Calculated properties

## gaseous SbPhCl2, name: dichloro(phenyl)antimony
binary-encounter-Bethe (BEB) theory on Hartree-Fock orbitals with an ωB97M-V threshold results
remark: not checked against measurements
total electron-impact ionization cross section at 10 eV: 0.131 Å²
total electron-impact ionization cross section at 12 eV: 1.10 Å²
total electron-impact ionization cross section at 15 eV: 3.62 Å²
total electron-impact ionization cross section at 20 eV: 8.60 Å²
total electron-impact ionization cross section at 30 eV: 15.6 Å²
total electron-impact ionization cross section at 50 eV: 21.2 Å²

## amorphous In-Ga-Zn oxide (In:Ga:Zn = 2:1:2), O atom (bonded to 3 In; to 3 In and 1 Ga without the defect; 2.88 Å from the defect) at an O vacancy holding one H (charge +1; as H on metal; the missing O was bonded to 2 In and 2 Zn; nearest metals In at 2.1 Å, In at 2.3 Å, Zn at 2.5 Å, Zn at 3.1 Å and In at 3.7 Å)
LAK on r2SCAN geometries results
remark: such values missed their lab check; a learned potential made the glass; the sign means little, as η is near 1
quadrupole coupling C_Q of ¹⁷O: 3.18 MHz

## monoclinic HfO<sub>2</sub>, Ti replacing Hf paired with the O vacancy, charge 0, spin 1, on the O site with 3 Hf at a mean 2.08 Å, about C1 symmetry
r2SCAN on HSE06 geometries results
net spin on all the Hf atoms: 0.37 electrons
net spin on all the O atoms: 0.36 electrons
net spin on all the Ti atoms: 1.27 electrons

## gaseous dimanganese decacarbonyl (Mn2(CO)10), C atom (bonded to O and Mn; one of 10 alike), isolated molecule
RPBE ΔSCF on r2SCAN+rVV10 geometries results
remark: its lab check passed, but lacked some of these elements
core-level C 1s binding energy (from the vacuum level, calibrated to one measured line): 293.23 eV
core-level C 1s binding-energy shift (relative to C bonded to 4 H in gaseous CH4): 2.39 eV